| crystal | symmetry | case | method | remark | result |
|---|---|---|---|---|---|
| TiCoGe | P31m | Pd substituting for Ge (next to 3 Co and 6 Ti), 1 in 9 | MACE-MPA-0 (machine-learned potential) | doubtful | substitution energy 1.44 eV |
| Nb3Se | Pm-3n | - | MS-PBEl | - | DOS near E_F (about ±0.4 eV) 0.543 states/eV per atom |
| NbW4CN4 | P3m1 | As substituting for N (site 2 of 4), 1 in 16 | r²SCAN | - | a-axis length 2.921 angstrom; length of lattice vector c 14.60 angstrom; average distance from the impurity site to the 6 nearest atoms 2.428 angstrom; atomic volume change ΔΩ/Ω_0 3.901 % |
| orthorhombic Y2Ni2Ga intermetallic | Immm, No. 71 | (010) surface plane, film 7.9 angstroms in thickness | PBEsol | - | calculated electronic band gap 0.00 eV |
| monoclinic Ta2Pd4AgHg2 intermetallic | C2/m, No. 12 | - | PET-OMAD-S (machine-learned potential) | - | Hill-averaged shear modulus G_H 49.90 GPa; Hill-averaged Young's modulus 136.5 GPa; highest Gamma-point phonon wavenumber of the calculated cell 194.3 cm⁻¹; enthalpy of mixing ΔH_mix from the C2/m end members Ta2Pd4Hg3 and Ta2Pd4Ag3 6.457 meV per atom; Poisson's ratio ν_H in the Hill approximation 0.368; polycrystalline longitudinal elastic wave velocity v_l 4.035 km/s |
| monoclinic lanthanum gallium antimonide La4GaSb | C2/c, No. 15 | - | r²SCAN | - | shortest nearest-neighbor distance 3.157 angstrom |
| Ta2WCu | P4/mmm | (110) surface, 9.2 Å film | HSE03 | - | DOS near E_F (about ±0.2 eV) 0.669 states/eV per atom |
| In3Al2P5 | C2 | (100) surface, 9.0 Å film | HSE06 | - | valence band maximum below the vacuum level 4.97 eV |
| rhombohedral Mg4Rh2AuCu intermetallic | R-3m, No. 166 | - | HSE12s | - | DOS near E_F (about ±0.4 eV) 0.318 states/eV per atom |
| Ba2SiS4 | P21/m | Al substituting for Si, 1 in 4 | r²SCAN | - | substitution energy 0.67 eV |
| SnGe6 | R-3m | neutral Ge vacancy (site 1 of 6), 42-atom cell | EV93 | - | DOS near E_F (about ±0.4 eV) 0.152 states/eV per atom |
| tetragonal MgLa2Au3Ga4 intermetallic | P-4m2, No. 115 | neutral gallium vacancy (V_Ga) (site 3 of 3), 30-atom host supercell | HSEsol | - | DOS near E_F (about ±0.4 eV) 0.419 states/eV per atom |
| Ti2NbC2N | I4mm | (100) surface, 9.2 Å film | r²SCAN | - | WF 3.53 eV |
| monoclinic ZrHg3Se2Cl6 | P2_1/c, No. 14 | - | rMS-RPBEl | - | calculated largest energy gap near the Fermi level 2.816 eV; calculated E_LUMO − E_HOMO 2.816 eV |
| RbLiSnF6 | P312 | - | PBEsol | - | Hill-averaged shear modulus G_H 11.71 GPa; Hill-averaged Young's modulus 30.42 GPa; elastic constant C11 45.27 GPa; elastic constant C12 19.84 GPa; elastic constant C13 15.79 GPa |
| tetragonal Sc4AuGa3 intermetallic | P4/mmm, No. 123 | - | HSE06 | - | DOS near E_F (about ±0.2 eV) 0.439 states/eV per atom |
| Sc4FeTe | C2/c | - | r²SCAN | - | average volume per atom 22.2 Å^3/atom |
| Co2Pt6Ni | Fmmm | (010) surface, 11.2 Å film | r²SCAN+rVV10 | - | total magnetic moment per atom 0.81 μB/atom |
| hexagonal titanium molybdenum nitride TiMo7N8 | P-6m2, No. 187 | - | PBEsol | - | DOS near E_F (about ±0.4 eV) 0.409 states/eV per atom; Hill-averaged shear modulus G_H 230.2 GPa; Hill-averaged Young's modulus 571.4 GPa; elastic constant C11 630.5 GPa; elastic constant C12 210.2 GPa; elastic constant C13 215.3 GPa |
| monoclinic TiGeN2O(010) surface | Cc, No. 9 | film 9.0 angstroms in thickness | r²SCAN | - | conduction band minimum below the vacuum level 3.15 eV |
| tetragonal Mn2Fe3Pt2Ni3 intermetallic | P4mm, No. 99 | (110) surface plane, film 7.3 angstroms in thickness | r²SCAN | not the ground state | WF 4.60 eV |
| rhombohedral gallium aluminum phosphide GaAl5P6 | R3, No. 146 | neutral phosphorus vacancy (V_P) (site 2 of 4), 48-atom supercell, referenced to the pure elements | PET-OMat-S (machine-learned potential) | - | energy of formation 3.80 eV |
| MnRh5In4 | P4/mmm | (110) surface, 8.9 Å film | optB88-vdW | - | WF 4.59 eV |
| HfSnTe4 | P3m1 | - | LDA | - | DOS near E_F (about ±0.4 eV) 0.415 states/eV per atom |